First-principles data

Compound  Space group  Theory  Remark  Energy of mixing from In2AsBi and In2PBi in the I-42d structure [meV/atom]
In4AsPBi2  I-4  HISS  doubtful: the k-mesh, or the interpolation on it, may be too coarse  1.365